Computed values

Calculations on WMoTe3Se (Pm) with optB86b-vdW yield a volume of 24.2 Å³/atom. Calculations on cubic Rb2NaScCl6 (No. 225) with r²SCAN+rVV10 yield a density of 2.77 g/cm³, an energy above competing phases of -11 meV/atom and a cohesive energy of 3.91 eV/atom. With DFT-r2SCAN, we obtain for rhombohedral MgZn12 (No. 148) a density of 7.02 g/cm³, an energy above competing phases of 62 meV/atom, a cohesive energy of 1.47 eV/atom and a states at Fermi level of 0.28 per eV per atom. Calculations on PdTeS (Pca21) with DFT-HSE06 yield a calculated band gap of 0.90 eV. Calculations on tetragonal NaBiTe2 (No. 141) with r²SCAN+rVV10 yield a volume of 31.8 Å³/atom. Calculations on Heusler LuCu2In with DFT-r2SCAN yield a product of λ and the phonons' mean square energy in r2SCAN of 56 meV² and a logarithmic mean energy of the phonons that couple in r2SCAN of 11.0 meV. Calculations on monoclinic KIn(OH)4 (No. 5) with DFT-r2SCAN yield an electronic permittivity of 2.76, a lowest optical vibration at Γ of 59 cm⁻¹ and a highest vibration at Γ, with the longitudinal shift of 3718 cm⁻¹. Calculations on cubic ScCuSn (No. 216) with r²SCAN, from the Fermi surface yield a mean plasma frequency of 1.49 eV. Calculations on Ba3WO6 (P21/c) with DFT-HSE06 yield a static dielectric constant of 30.2. With DFT-r2SCAN, we obtain for Sr2Pt (Pnma) a formation energy of -0.67 eV/atom. Calculations on monoclinic Rb4Zr3Se14 (No. 15) with r²SCAN+rVV10 yield a density of 4.39 g/cm³, an energy above competing phases of 17 meV/atom and a cohesive energy of 4.00 eV/atom. With DFT-r2SCAN, we obtain for tetragonal CaCd(SeCN)4 (No. 82) a calculated band gap of 3.28 eV. With DFT-r2SCAN, we obtain for orthorhombic KBa3Ge4 (No. 44) a resistivity at 300 K of a square wire 8 nm wide in r2SCAN of 64.8 μΩ cm. Calculations on tetragonal RbIrSi (No. 129) with DFT-r2SCAN yield a volume of 31.9 Å³/atom. Calculations on fluorite-type niobium dihydride with r²SCAN+rVV10 yield a density of 6.75 g/cm³, an energy above competing phases of -34 meV/atom, a cohesive energy of 4.10 eV/atom and a states at Fermi level of 0.31 per eV per atom. In the lab, NbH2 (Fm-3m) shows a cohesive energy of 4.13 eV per atom. With an optimally tuned hybrid (PBE-based, with a spin-orbit correction), we obtain for monoclinic NbSe2Br2 (No. 12) a calculated excess of the least direct gap over the band gap, by the optimally tuned hybrid of 0.07 eV. With DFT-r2SCAN, we obtain for triclinic Al2VO4(PO4) (No. 1) a net magnetic moment of 0.00 μB/atom. With r²SCAN, of the electrons alone, at long wavelengths, we obtain for hexagonal LiCaP (No. 194) a birefringence of 0.275 and a refractive index of 2.730. With r²SCAN, for the best-conducting or the mean polarisation, we obtain for BeZr3N4 (R3m) (wavelength: 633, thickness: 10) an energy of the lowest plasmon for the best-conducting or the mean polarisation of 2.40 eV. With Boltzmann equation in PET-MAD, on a structure that the potential relaxed and DFT didn't, we obtain for rhombohedral CaLa2O2S2 (No. 166) (temperature: 300) a mean lattice thermal conductivity at 300 K by the Boltzmann equation in a learned potential of 7.27 W/(m K), a lattice thermal conductivity in its best direction at 300 K by the Boltzmann equation in a learned potential of 8.47 W/(m K), a lattice thermal conductivity in its worst direction at 300 K by the Boltzmann equation in a learned potential of 4.89 W/(m K), a ratio of the best direction's lattice thermal conductivity to the worst's at 300 K by the Boltzmann equation in a learned potential of 1.73, a mean lattice thermal conductivity with one isotope of each element at 300 K by the Boltzmann equation in a learned potential of 7.34 W/(m K) and a mean width of the phonons, as a share of their frequency, at 300 K by the Boltzmann equation in a learned potential of 1.6 %. Calculations on ferroelectric lithium niobate (No. 161) (wavelength: 1064) with at 1064 nm, r²SCAN carried to HSE06's gap by Miller's rule yield a phase-matched effective d at 1064 nm in the best direction of 0.00 pm/V, a phase-matched d²/n³ at 1064 nm of 0.00 pm²/V², a powder's d at 1064 nm of 10.50 pm/V and a largest d for like polarisations at 1064 nm of 18.26 pm/V. With DFT-r2SCAN, we obtain for hexagonal ThPdIn (No. 189) a calculated band gap of 0.00 eV. Calculations on tetragonal NaZnGe (No. 129) with DFT-PBEsol yield a density of 4.47 g/cm³ and a states at Fermi level of 0.34 per eV per atom. With DFT-r2SCAN, we obtain for rhombohedral sodium azide a formation energy of -0.13 eV/atom. Measurements on NaN3 (R-3m) find a formation enthalpy of 21.7 kJ/mol (298.15 K). Calculations on tetragonal Na2PtBr4 (No. 123) with DFT-r2SCAN yield a field gradient Vzz at Br of 37.71 10²¹ V/m², an asymmetry η of the gradient at Br of 0.06, a quadrupole resonance frequency of ⁷⁹Br of 140.8 MHz and a quadrupole coupling of ⁷⁹Br of 281.5 MHz. With r²SCAN+rVV10, we obtain for monoclinic Ti2O3(OH)2·2H2O (No. 8) a volume of 8.7 Å³/atom. Calculations on rhombohedral ScTiCN (No. 160) with PBEsol with the coupling to phonons yield a Sommerfeld coefficient γ of 1.31 mJ/(mol K²). With DFT (LDA), we obtain for hexagonal KBOS (No. 174) a net magnetic moment of 0.00 μB/atom. With vdW-DF-cx, we obtain for orthorhombic gold(I) bromide (AuBr) (No. 67) a density of 8.37 g/cm³ and an energy above competing phases of 44 meV/atom. As measured, AuBr (phase not stated) has a density of 7.9 g/cm³. With r²SCAN, of the electrons alone, at long wavelengths, we obtain for tetragonal CuBeAlTe3 (No. 122) a refractive index of 2.815 and a birefringence of 0.001. With r²SCAN, averaged at 300 K, we obtain for cubic Li9NS3 (No. 221) a mean hole mass of 2.17 mₑ. With r²SCAN+rVV10, we obtain for Ag2ZnSnS4 (I-4) a mean electron effective mass of 0.17 m_e.